Simulation summary

Formula	Symmetry	System	Functional	Remark	Result
amorphous In-Ga-Zn oxide (In:Ga:Zn = 1:3:2)	-	O atom (neighbours Zn at 1.87 Å (which has 4 O), Zn at 1.97 Å (4 O), In at 2.03 Å (5 O); 3.18 Å from the defect) at an O vacancy (charge +2; the missing O was bonded to 2 In and 2 Zn; nearest metals In at 2.0 Å, In at 2.2 Å, Zn at 2.7 Å, Zn at 3.2 Å and Zn at 3.7 Å)	r²SCAN with a full core hole	such values missed their lab check; a learned potential made the glass	O K-edge absorption onset shift relative to the same atom without the defect -0.11 eV; shift in the center of gravity of the O K-edge absorption relative to the same atom without the defect 0.36 eV
F on O's site in amorphous In-Ga oxide (In:Ga = 1:2)	-	at an O site originally bonded to Ga at 1.94 Å, Ga at 1.97 Å, In at 2.19 Å	DD-PBE0	a learned potential made the glass; not checked against measurements; one site in one model	Fermi level, counted upwards from the conduction band minimum, at which the ion takes two electrons and parts into a neutral O vacancy and a distant ion (charge +1) 0.46 eV
In-Ga-O in the amorphous phase (In:Ga at. ratio 3:1)	-	In atom (neighbours O at 2.03, 2.09, 2.13 and 2.24 Å; nearest metal In at 2.90 Å; 2.02 Å from the defect) at an O vacancy with one H 3.4 Å away (charge 0; as H on metal; the missing O was bonded to 2 In and 1 Ga; the metals nearest to the vacant site are In at 2.0 Å, In at 2.1 Å, In at 3.4 Å, In at 3.5 Å and In at 3.7 Å)	HSE06 on r²SCAN geometries	a learned potential made the glass; this form is never the stable one in HSE06	s-projected atomic spin population (PAW sphere) 0.054 electrons; p-orbital spin population in the atom's PAW sphere 0.052 electrons; d component of the site-projected spin magnetisation (PAW sphere) 0.015 electrons
TiO2	I41/amd	anatase structure, in tension along [100], other stresses relaxed	RPBE	past the first instability in r2SCAN	tensile stress (true) at 20% extension 17.9 GPa; tensile stress (true) at 22.5% extension 17.9 GPa; tensile stress (true) at 25% extension 17.6 GPa; tensile stress (true) at 27.5% extension 17.3 GPa
bare m-HfO2(-111) surface	-	one impact of a neutral 50 eV Ar atom, incident at 75° from the normal, on a line that passes 0.52 Å from O at the top and 1.84 Å from Hf 0.9 Å below the top, slab at 0 K, at the moment of the greatest force on the projectile	r²SCAN+rVV10 on r²SCAN geometries	not checked against measurements; one trajectory, not a mean	potential energy referenced to the undisturbed surface and a distant projectile 13.99 eV
pristine ruthenium (0001) substrate	-	N atom (bonded to 2 C and W) of intact adsorbed W(NtBu)2(NMe2)2, coverage 0.63 per nm²	r²SCAN on r²SCAN+rVV10 geometries	partly dissociated, with a bond stretched by over 18%; at best metastable, as a reacted form is lower	initial-state Bader charge of N (no core hole) -1.23 e; Bader charge of N with the core hole (hole charge included) -1.18 e; Bader electron gain ΔN of the adsorbate in response to core ionization (overestimates the transferred charge) 0.77
HCOOH* dissociation into HCO* and OH* on O-precovered Mo(110) (6.2 O/nm²)	-	1.12 nm² cell	harmonic transition-state theory on rev-vdW-DF2	this method missed its lab check on clean surfaces' barriers; the layer rearranges into a higher form than its reference, and a lower one may exist	log10(k1/s⁻¹), forward step, T = 200 °C 10.1; log10(k1/s⁻¹), forward step, T = 300 °C 10.7; log10(k1/s⁻¹), forward step, T = 400 °C 11.1; log₁₀(k_−1/s⁻¹), reverse step, per site with θ = 1 for each reacting adsorbate, T = 300 °C -1.4
O interstitial near the SiO2–Si(111) interface	-	0.7 Å into the Si from interface 2, bonded to 2 Si at charge 0, bonded to 2 Si at charge -2	TASK	one site in one model; one charge is only metastable; its rebonding leaves an atom further out short of a bond; the defect moves or rebonds away from this site; its depth differs with its charge; the same calculation in HSE06 missed its lab check	(0/-1) charge transition level above the Si VBM 3.22 eV; (0/-2) charge transition level above the Si VBM 2.23 eV
diffusion of the interstitial H along the coincidence interface of tetragonal MoSi2(110) with Si-terminated 3C-SiC(111)	-	matched at 4:9 surface cells, rotated by 0.1°, SiC strained by -2% and -2.3%	RPBE	the same calculation in r2SCAN missed its lab check; an idealized interface	segregation energy relative to the same defect in bulk MoSi2 (negative = favourable) -1.16 eV
interstitial metal atom, Be, in a-SiN:H with hydrogen concentration of 20 at.%	-	mean over cells' lowest sites	HSE06 on r²SCAN geometries	not checked against measurements; the glass is a bond-switching model; the guest binds to a flaw of the glass in some cells	trap level Et − Ev (2+/0) 1.76 eV
GaN (gallium nitride)	P63mc	ordered alloy with germanium at a site fraction x = 1/8 on the gallium sublattice, wurtzite structure, neutral Ga7GeN8 cell of symmetry P3m1	GGA-PBEsol	-	mean a-axis lattice parameter in terms of the host cell 3.203 Å; mean c lattice constant per host cell 5.240 Å
SiBr3CH3* → SiBr2CH3* + Br* on the Si-terminated (10-11) surface of hexagonal MoSi2	-	-	RPBE//rev-vdW-DF2	the surface itself rearranges	transition-state energy referenced to the vapor-phase reactant 1.33 eV
silicon (100) surface in the 2×1 reconstruction with one fluorine atom bonded to each dimer atom	-	C atom (bonded to 3 H and N; one of 10 alike) of intact adsorbed Ta(NMe2)5, coverage 0.85 per nm²	PBEsol ΔSCF on r²SCAN+rVV10 geometries	its lab check passed, but had no case like this; at best metastable, as a reacted form is lower	C 1s binding energy (referenced to the vacuum level of the adsorbate-free surface, calibrated to one measured line) 290.91 eV
a-In–Ga–Zn–O with cation ratio In:Ga:Zn = 1:2:1	-	Ga atom (neighbours O at 1.82, 1.87, 1.99, 2.01 and 2.03 Å; nearest metal In at 3.12 Å; 2.8 Å from the defect) at interstitial H (charge +1; as a hydroxyl; nearest metals Zn at 2.3 Å, In at 2.4 Å, Ga at 2.6 Å, In at 2.6 Å and Ga at 2.8 Å)	LAK ΔSCF on r²SCAN geometries	not checked against measurements; a learned potential made the glass; without the cell's charged background, about 0.2 eV higher per unit of positive charge	gallium 2p core-level binding energy minus its mean value in the film without defects 0.10 eV
In-Zn-O in the amorphous phase (In:Zn at. ratio 2:1)	-	In atom (bonded to 6 O at 2.13 to 2.30 Å), defect-free, quenched sample 5	r²SCAN with semicore states	such values missed their lab check, which had only other elements; a learned potential made the glass	QCC C_Q for In-115 -118 MHz
a-InGaZnO4 functionalized with OH at 6.9 groups/nm²	-	surface O atom (bonded to H and In, and to Pt of the adsorbate; level with the adsorbate-free surface's top heavy atom) beside intact adsorbed Pt(MeCp)Me3, coverage 0.86 per nm²	PBEsol ΔSCF on r²SCAN+rVV10 geometries	its lab check passed, but had no case like this; one small patch, and a learned potential made the glass; the surface is metastable, as it has a lower form; partly dissociated, with a bond stretched by over 18%; a bond of the surface opens	O 1s binding energy (referenced to the vacuum level of the adsorbate-free surface, calibrated to one measured line) 535.87 eV; O 1s core-level shift with respect to the substrate line 1.23 eV
gaseous Sn(OMe)3	-	name: trimethoxotin	G0W0@ωB97X-D3(BJ)//ωB97X-D3(BJ)	not checked against measurements	binding energy of occupied level 7, counted from the highest, with levels of like energy grouped 12.0 eV; binding energy of occupied level 8, counted from the highest, with levels of like energy grouped 12.4 eV; binding energy of occupied level 9, counted from the highest, with levels of like energy grouped 14.6 eV; binding energy of occupied level 10, counted from the highest, with levels of like energy grouped 14.7 eV; binding energy of occupied level 11, counted from the highest, with levels of like energy grouped 15.3 eV; binding energy of occupied level 12, counted from the highest, with levels of like energy grouped 15.6 eV
low-density amorphous SiO2	-	reaction Si-O + NH3 → Si-NH2 + H-O of one molecule with one Si-O bond, at one 1.63 Å bond picked for a low transition state and for a low product, with the attacked Si bonded to 4 O, and the leaving O to 2 Si at an angle of 160° to the bond, at the transition state	r²SCAN+rVV10	the glass is a bond-switching model	imaginary vibrational frequency with the remaining glass atoms frozen 122 cm⁻¹; internuclear distance r between the attacked silicon and the leaving oxygen 2.46 Å; Si–N_mol distance at the attacked Si 1.81 Å; r(N_mol···H_transferred) 1.08 Å; distance between the leaving-group oxygen and the transferring hydrogen 1.49 Å
bixbyite In2O3	Ia-3	Mg on In's site next to a vacancy of In, in its lowest form at each charge	HSE	not checked against measurements	V_rel (q = 0) 0.8 Å³
4H-SiC	P63mc	Rh on Si's site, 4H polytype, charge -2, spin 3/2, on the hexagonal site of Si, about C3v symmetry, nucleus: Si with 4 C at 1.83 to 1.90 Å, 3.08 Å from the atom with the most spin, mean of 3 alike	r²SCAN on HSE06 geometries	-	N↑ − N↓ in the atom's Voronoi cell 0.035 electrons
OH-covered α-Al2O3(0001), 15.3 bridging OH per nm²	-	recoil ejection of H from the surface, kick along the outward normal to the H atom, which has 1 H-O bond to the surface and is outermost, 1.37 nm² cell at 0 K	r²SCAN molecular dynamics	not checked against measurements	estimated outward kinetic energy Ek retained by the hydrogen atom after ejection by a recoil of 5.321 eV 0.13 eV; estimated outward kinetic energy Ek retained by the hydrogen atom after ejection by a recoil of 7.32 eV 2.21 eV
a single Nb adatom at a B step (with a triangular microfacet) of Ti(0001)	-	-	GGA-PBEsol	the adatom is metastable, as it's lower once it enters or rearranges the surface; the program warned about an electronic state	E_step − E_terrace (adatom at the lower step edge) -1.274 eV
wurtzite AlN	P63mc	Ag on Al's site, net spin 1 μB at charge -1 and 0 μB at charge -2	DD-r²SCAN	-	trap level Et − Ev (1−/2−) 2.92 eV; trap depth Ec − Et (1−/2−) 3.73 eV
diffusion of the interstitial H along the coincidence interface of Si-terminated CoSi2(111) with N-terminated WC-type TaN(0001)	-	matched at 7:12 surface cells, rotated by 10.9°, TaN strained by -2.2% and -2.2%	RPBE	the same calculation in r2SCAN missed its lab check; an idealized interface; a lower structure may exist; the clean interface may be only metastable	segregation energy relative to the same defect in bulk CoSi2 (negative = favourable) -0.98 eV
surface reaction SiCl2I(ads) → SiCl2(ads) + I(ads) on ScSi(010) with mixed Sc/Si termination (c < a < b)	-	-	RPBE//rev-vdW-DF2	not checked against measurements	energy of reaction with all species adsorbed separately -1.13 eV
cubic CoSi2 (cobalt disilicide)	Fm-3m	Re in an interstitial position	optB86b-vdW on r²SCAN geometries	not checked against measurements	solution energy of Re relative to bulk Re 0.63 eV
pristine W(110) slab	-	band of the umbrella of CH3 bonded to C (one mode per cell) at the reacting site after the step EtSH → SEt* + H* (EtSH dissociates at a bond to H), 1.1 nm² cell	r²SCAN+rVV10	such values missed their lab check in r2SCAN+rVV10; the product may have lower forms	ν̃_harm 1391 cm⁻¹
In-Ga-O in the amorphous phase (In:Ga at. ratio 1:5)	-	defect-free	r²SCAN	such values missed their lab check, which had only other elements; a learned potential made the glass	mean absolute ¹¹⁵In quadrupolar coupling constant C_Q averaged over 8 quenched samples 218 MHz; lower end of the range of mean ¹¹⁵In C_Q magnitudes across 8 quenched samples 178 MHz; site-averaged absolute QCC (C_Q) of In-115, maximum among 8 quenched structures 244 MHz; 1σ dispersion of the mean absolute C_Q(¹¹⁵In) over 8 quenched samples 22 MHz
cubic indium aluminum phosphide InAl3P4	P-43m	Pt-on-In substitution, an ordered alloy, in the growth that favours it most, with chemical potentials relative to the elements of -1.34 eV for Pt and -0.24 eV for In	r²SCAN with HSE06 band edges	the defect may not keep this charge in a larger cell; not checked against measurements	defect formation energy ΔHD,q (q = +3, EF = EV) 2.44 eV
cubic intermetallic Al2La	Fd-3m	atomic site-swapping disorder, long-range order parameter 0.76, where 1 is ordered and 0 random, atoms at rest, averaged over directions	PBEsol + Kubo-Greenwood	not checked against measurements; from only two cells; the lattice partly rebuilt itself on relaxing	residual resistivity ρ0 135 μΩ·cm
amorphous In-Ga-Zn oxide (In:Ga:Zn = 3:2:1)	-	Zn atom (bonded to 4 O; 3.53 Å from the defect) at an O vacancy (charge +2; the missing O was bonded to 1 In and 2 Ga; nearest metals In at 2.3 Å, Ga at 2.3 Å, Ga at 2.4 Å, In at 2.9 Å and In at 3.4 Å)	HSE06 on r²SCAN geometries	such values missed their lab check; a learned potential made the glass; includes a lasting rearrangement of the glass	electric quadrupole interaction constant C_Q(⁶⁷Zn) 23.8 MHz
a-In–Ga–Zn–O with cation ratio In:Ga:Zn = 1:3:6	-	O atom (of a hydroxyl; neighbours Zn at 1.95 Å (which has 4 O), Zn at 2.02 Å (4 O), Zn at 2.30 Å (5 O); H at 0.974 Å; 0.97 Å from the defect) at interstitial H (charge -1; as a hydroxyl; nearest metals Zn at 2.6 Å, Zn at 2.6 Å, Zn at 2.6 Å, Ga at 2.7 Å and Zn at 2.7 Å)	r²SCAN ΔSCF	a learned potential made the glass; metals trap two of the electrons, and in HSE06 such forms are almost never as stable as charge +1; includes a lasting rearrangement of the glass; without the cell's charged background, about 0.2 eV higher per unit of positive charge	oxygen 1s core-level binding energy minus its mean value in the film without defects 0.85 eV